Simulation summary

Compound	Symmetry	System	observed	Functional	Theoretical band gap [eV]
orthorhombic In5 P4 Sb1	Imm2	-2.4% biaxial strain parallel to (100)	-	OFR2	0.44
tetragonal In1 Pb1	P4/mmm	lattice parameters set to InSn values	unstrained In1 Pb1 (phase not stated): band gap = 0 eV (a metal, no gap)	hybrid DFT (HSE06)	0.00
monoclinic Ag1 Au2 C6 Na3	C2/m	-	-	hybrid DFT (HSE06)	1.85
tetragonal Al2 Ge1 Se1	I-42d	+3% biaxial strain parallel to (001), zero out-of-plane strain	-	hybrid DFT (HSE06)	1.86
cubic Ge1 Hf1 Ir1 Li1	F-43m	+4.5% shear deformation between [001] and [110]	-	LAK	1.54
cubic Au1 La1 Pd1 Y1	F-43m	-	-	hybrid DFT (HSE06)	0.00
monoclinic Hf1 Mo1 Si4 Ti2	Pm	-	-	HISS+SOC	0.00
cubic Cu1 Pd2 Zn1	Fm-3m	lattice parameters set to MgPd2Cu values	-	WC	0.00
trigonal Bi1 Cs2 F6	P-3m1	-	-	hybrid DFT (HSE06)	0.00
CaCuAgSi2	I-4m2	-	-	N12	0.00
orthorhombic Mo7 Ta1	Cmmm	-	-	hybrid DFT (HSE06)	0.00
trigonal Ba2 La1 S3	P-3m1	-	-	MS-B86bl	0.00